Computed values

a free-standing (100) film of 8 cation layers cut from polar orthorhombic (Pca21) ZrO2, polar axis c, with 2 H2O taken up on each face per 26 Å² cell
functional: one-shot HSE06 on r2SCAN+rVV10 orbitals and geometries
remark: not checked against measurements; sensitive to the arrangement of H; the k-mesh can miss a band edge
ionisation energy (mean of both faces): 7.12 eV
electron affinity (mean of both faces): 1.40 eV
calculated band gap (counting any surface states): 5.72 eV

m-Hf0.5Zr0.5O2 (001) slab in vacuum (P21/c, 8 cation layers), Hf and Zr in alternate planes, with 2 × (O replaced by 2 F) on each face per 27 Å² cell
functional: r2SCAN+rVV10
remark: not checked against measurements; the k-mesh can miss a band edge
ionisation energy (face with the higher vacuum level): 9.51 eV
ionisation energy (face with the lower vacuum level): 9.43 eV
electron affinity (face with the higher vacuum level): 5.18 eV
electron affinity (face with the lower vacuum level): 5.09 eV
calculated band gap (counting any surface states): 4.33 eV

slab model of the antipolar orthorhombic Pbca HfO2 (001) surface (free-standing, 6 cation layers), indexed on a 10.0 × 5.2 × 5.0 Å cell, at -3% biaxial strain, bare
functional: r2SCAN+rVV10
remark: the same calculation in HSE06 missed its lab check; the k-mesh can miss a band edge
ionisation energy (from the bulk band edge, mean of both faces): 7.34 eV